Q: What does rev-vdW-DF2 give for the band of the rock of NH2 bonded to Si (the higher in wavenumber of 2 such; one mode per cell) at the reacting site after the step N-H* + MoO2Cl2 → N-MoO2Cl* + HCl on Si(100)-(2×1) with 0.5 ML NH$_2$ and 0.5 ML H (one of each on every dimer, NH$_2$ all on one side of the row) (cell covering 1.2 square nanometres) (remark: the product may have lower forms)?
A: The ν̃_harm is 856 cm^-1.

Task: estimate the r2SCAN+rVV10 result for the band of the wag of CH2 bonded to C and N (mixed with the umbrella of CH3 bonded to C; 3 modes per cell) at the reacting site after the step O-H* + Hf(NEtMe)4 → O-Hf(NEtMe)3* + HNEtMe on a-SiO$_2$ (4.1 OH/nm²) (cell covering 1.5 square nanometres) (remark: such values missed their lab check in r2SCAN+rVV10; one small patch, and a learned potential made the glass; the product may have lower forms).
Answer: intensity-weighted mean harmonic frequency 1366 cm^-1